Calculated properties

Within TASK, a V_O–2F complex near the o-HfO2(100)/a-SiO2 interface (0.7 Å into the orthorhombic HfO2 from interface 1) (remark: one site in one model; a metastable level in HSE06; the same calculation in HSE06 missed its lab check) is found to have an ε(-1/-2) − E_VBM (orthorhombic HfO2) of 5.09 eV.

Within HISS, an O vacancy near the interface of orthorhombic HfO2(100) on amorphous Al2O3 (5.9 Å into the orthorhombic HfO2 from interface 1, at a site bonded to 3 Hf) (remark: one site in one model; the defect moves or rebonds away from this site; the same calculation in HSE06 missed its lab check) is found to have an ε(+2/0) − E_VBM (orthorhombic HfO2) of 5.39 eV.